Simulation summary

MgCaO2 in R-3m, ε_biax = -1.6% in the (0001) plane | GGA-PBEsol | static dielectric constant κ 12.8
orthorhombic perovskite yttrium indium oxide | r²SCAN | static dielectric constant κ 35.3 [measured: YInO3 (hexagonal, P63cm): static permittivity = 10 (298 K, impedance analysis)]
B3 magnesium telluride | DFT-LDA | static dielectric constant κ 7.8 [measured: MgTe (β, wurtzite, P63mc): static permittivity = 6.1]
cubic perovskite barium zirconate, sheared by +1.5% between the [110] and [001] axes | r²SCAN | static dielectric constant κ 54.4 [measured: unstrained BaZrO3 (perovskite, Pm-3m): static permittivity = 43 (298 K)]
Ga2SiSe in I-42d, +0.5% biaxial strain in the (100) plane | r²SCAN | static dielectric constant κ 14.4
CaBiO3 in R3, P = 15 GPa | GGA-PBEsol | static dielectric constant κ 15.9
ZrGeO4 in Cmmm | GGA-PBEsol | static dielectric constant κ 24.4
BiGaO3 in Cm | GGA-PBEsol | static dielectric constant κ 48.5
brownmillerite barium indate, ε_biax = +1% in the (001) plane | r²SCAN | static dielectric constant κ 14.8
lithium zinc phosphide in P4/nmm | GGA-PBEsol (remark: doubtful) | static dielectric constant κ 23.8 [measured: LiZnP (zincblende, F-43m): static permittivity = 9.6]
copper(I) tetracyanoborate in P-43m, ε_biax = -1.2% in the (111) plane | N12 | static dielectric constant κ 3.1
CsSnSb in P3m1 | GGA-PBEsol (remark: doubtful) | static dielectric constant κ 17.3
Cs2LiRhCl6 in P-3m1 | r²SCAN | static dielectric constant κ 6.6
LiScSe2 in R-3m | GGA-PBEsol | static dielectric constant κ 21.2
ordered Sr0.8Ba0.2S in I4/mmm, at the lattice parameters of Sr4PbS5 | r²SCAN | static dielectric constant κ 10.5
ordered YAgSe1.5S0.5 in Cm, P = 8 GPa | GGA-PBEsol | static dielectric constant κ 15.6
Rb4H2O2BrCl in Pm | r²SCAN | static dielectric constant κ 6.0
SrCd5Se6 in C2/m | r²SCAN (remark: doubtful) | static dielectric constant κ 44.1
rubidium hexabromostannate in I4/m | r²SCAN | static dielectric constant κ 7.0
Al3P2As in C222 | GGA-PBEsol | static dielectric constant κ 10.9
ordered Cd0.6Mg0.4Se in R3m | GGA-PBEsol (remark: doubtful) | static dielectric constant κ 9.4
Rb5LiSOTe in P4mm | r²SCAN | static dielectric constant κ 7.7
BaCaBiAsO6 in R3 | r²SCAN | static dielectric constant κ 33.2
tin sesquioxide in P2_1/c, ε_biax = -2.25% in the (001) plane | r²SCAN | static dielectric constant κ 17.5